Simulation summary

shorted metal-ferroelectric-metal structure of Pca2_1 Hf$_{0.5}$Zr$_{0.5}$O$_{2}$(001) with Ta-terminated TaN(111) as top and bottom electrodes, film 8 cation planes thick, ordered alloy, rock-salt TaN strained in-plane to the film, abrupt one-domain model, polarization measured against cubic fluorite, O depleted by 1/2 per outermost cation at the top interface, polarization away from the top interface by spin-polarized r²SCAN+rVV10 on geometries relaxed without spin (remark: not checked against measurements; an electrode reconstructed; an electrode reconstructed in the reference capacitor; includes any change in the interface's reconstruction) => energy change from the stoichiometric interface (relative to O2 at 0 K, uncorrected) 5.28 eV per O removed